DFT results

When Li<sub>i</sub> migration in zirconium(III) nitride (Fm-3m, No. 225) is calculated with PBEsol on r2SCAN geometries (remark: not checked against measurements), the E<sub>m</sub> (3D) is 1.48 eV and the solution energy at the highest saddle point, relative to bulk Li is 5.52 eV. We ran GGA-PBEsol on Na<sub>i</sub> migration in elemental silicon (path: the lowest for long-range travel, charge +1) and found that its migration energy barrier is 1.11 eV.